A15 V3Ni, Ti dopant on a vanadium site, 1 of 24 replaced by r2SCAN+SOC → near-Fermi-level density of states (DOS, window half-width ≈ 0.4 eV) 1.226 states/eV per atom
Ti6IrPd in Pm-3, #200, neutral Pd vacancy, supercell of 32 atoms by GGA-PBEsol → near-Fermi-level density of states (DOS, window half-width ≈ 0.4 eV) 1.423 states/eV per atom
In6Al7 in R-3m by GGA-PBEsol → near-Fermi-level density of states (DOS, window half-width ≈ 0.4 eV) 0.400 states/eV per atom
Ti5Ga11 in P4mm by r²SCAN → near-Fermi-level density of states (DOS, window half-width ≈ 0.4 eV) 0.365 states/eV per atom
La2ZnGe in Fm-3m, #225, Gd dopant on a La site, 1 of 16 replaced by r²SCAN → near-Fermi-level density of states (DOS, window half-width ≈ 0.4 eV) 0.665 states/eV per atom, DOS spin polarization near E_F 0.02 %, M_tot per cell 7.328 Bohr magnetons, highest spin moment of any atom 7.340 Bohr magnetons
TiWN2 in P3m1, #156 by GGA-PBEsol → near-Fermi-level density of states (DOS, window half-width ≈ 0.4 eV) 0.574 states/eV per atom
Ta5V5Si6 in Amm2, #38, neutral Ta vacancy (next to 5 Si, 6 Ta and 4 V), supercell of 32 atoms by r²SCAN → near-Fermi-level density of states (DOS, window half-width ≈ 0.4 eV) 0.605 states/eV per atom
ordered CaAgAl1.5Ga1.5 in C2, #5 by v2-sregTM → near-Fermi-level density of states (DOS, window half-width ≈ 0.4 eV) 0.328 states/eV per atom
FeCo3B4 in Cm, #8 by r²SCAN → near-Fermi-level density of states (DOS, window half-width ≈ 0.4 eV) 0.448 states/eV per atom, DOS spin polarization near E_F -2.81 %, highest spin moment of any atom 1.292 Bohr magnetons
BaAuZn2Ga in I4mm, #107, neutral Ga interstitial, supercell of 25 atoms by WC → near-Fermi-level density of states (DOS, window half-width ≈ 0.4 eV) 0.436 states/eV per atom
Sc6AlSn in P4/mmm, #123, neutral Al antisite on the Sc site (next to 8 Sc and 4 Sn), supercell of 32 atoms by r2SCAN+SOC → near-Fermi-level density of states (DOS, window half-width ≈ 0.4 eV) 1.304 states/eV per atom
Ta4WSe10, Bi substituting for Ta (site 4 of 4) in a sheet, 1 in 8 by r2SCAN+SOC → near-Fermi-level density of states (DOS, window half-width ≈ 0.4 eV) 0.384 states/eV per atom
SrMg11Ni in C2/m, #12, neutral Ni vacancy, supercell of 52 atoms by LDA → near-Fermi-level density of states (DOS, window half-width ≈ 0.4 eV) 0.548 states/eV per atom
PdNi4In in F-43m, #216, Ga dopant on an In site, 1 of 4 replaced by r²SCAN → near-Fermi-level density of states (DOS, window half-width ≈ 0.4 eV) 1.050 states/eV per atom
TaNb14Rh in P4/mmm, #123, neutral Nb vacancy (site 3 of 5), supercell of 32 atoms by r²SCAN → near-Fermi-level density of states (DOS, window half-width ≈ 0.4 eV) 1.039 states/eV per atom
Zr5Ga2Sb in Fmmm, #69, neutral Ga antisite on the Zr site (11-fold site), supercell of 32 atoms by vdW-DF2 → near-Fermi-level density of states (DOS, window half-width ≈ 0.4 eV) 1.046 states/eV per atom
Ca2PdCu4Ge3 in P-4m2, #115 by HSE06 → near-Fermi-level density of states (DOS, window half-width ≈ 0.4 eV) 0.320 states/eV per atom
Ta3TiC2Sn2 in P3m1, neutral Ta interstitial, 32-atom cell by v2-sregTM → near-Fermi-level density of states (DOS, window half-width ≈ 0.4 eV) 0.510 states/eV per atom
TaSn3S8 in P-3m1, #164 by SG4 → near-Fermi-level density of states (DOS, window half-width ≈ 0.4 eV) 0.187 states/eV per atom
Pt7PdGe2Si6 in Pm, #6, neutral Pt vacancy (site 2 of 7), supercell of 32 atoms by SOGGA → near-Fermi-level density of states (DOS, window half-width ≈ 0.4 eV) 0.264 states/eV per atom
ordered WGe0.5Si1.5 in P21/m, #11, neutral Ge vacancy, supercell of 24 atoms by GGA-PBEsol → near-Fermi-level density of states (DOS, window half-width ≈ 0.4 eV) 0.352 states/eV per atom
Pd3Cu3In2 in Pmmm, #47, Pt dopant on a Pd site (site 2 of 3), 1 of 12 replaced by HSE06 → near-Fermi-level density of states (DOS, window half-width ≈ 0.4 eV) 0.257 states/eV per atom
Sc4Ru3Co in I4/mmm, #139, neutral H in an interstitial position, supercell of 32 atoms by HSE03 → near-Fermi-level density of states (DOS, window half-width ≈ 0.4 eV) 0.477 states/eV per atom
hexagonal tricobalt nitride, Sb dopant on a Co site, 1 of 18 replaced by r²SCAN (remark: doubtful) → near-Fermi-level density of states (DOS, window half-width ≈ 0.4 eV) 0.771 states/eV per atom, DOS spin polarization near E_F -36.10 %, M_tot per cell 16.05 Bohr magnetons, highest spin moment of any atom 1.642 Bohr magnetons
Sr2HfCoO6 in I4/mmm, #139 by optPBE-vdW → near-Fermi-level density of states (DOS, window half-width ≈ 0.4 eV) 0.399 states/eV per atom, DOS spin polarization near E_F -68.74 %, highest spin moment of any atom 0.699 Bohr magnetons
SrLaRu2Ge2 in P4mm, #99, neutral Ru antisite on the La site, supercell of 24 atoms by HISS → near-Fermi-level density of states (DOS, window half-width ≈ 0.4 eV) 0.465 states/eV per atom
1T-hafnium ditelluride, Y dopant on a Hf site, 1 of 9 replaced by N12 (remark: doubtful) → near-Fermi-level density of states (DOS, window half-width ≈ 0.4 eV) 0.250 states/eV per atom
CaScGa in P4/nmm, #129, neutral Ca vacancy, supercell of 24 atoms by GGA-PBEsol → near-Fermi-level density of states (DOS, window half-width ≈ 0.4 eV) 0.873 states/eV per atom
La3IrIn3Sn2 in P-62m, #189 by HSE06 → near-Fermi-level density of states (DOS, window half-width ≈ 0.4 eV) 0.262 states/eV per atom, Voigt–Reuss–Hill shear modulus 48.80 GPa, E_VRH 119.2 GPa, C11 121.0 GPa, C12 38.74 GPa, C13 47.34 GPa
Ni4AgIn in F-43m, #216, Pd dopant on an Ag site, 1 of 4 replaced by r2SCAN+SOC (remark: not the ground state; doubtful) → near-Fermi-level density of states (DOS, window half-width ≈ 0.4 eV) 0.996 states/eV per atom
Y3Si2 in P4/mbm, #127 by r²SCAN → near-Fermi-level density of states (DOS, window half-width ≈ 0.4 eV) 0.747 states/eV per atom
CaLa2Si2 in P4/mbm, neutral B interstitial, 30-atom cell by LDA → near-Fermi-level density of states (DOS, window half-width ≈ 0.4 eV) 0.524 states/eV per atom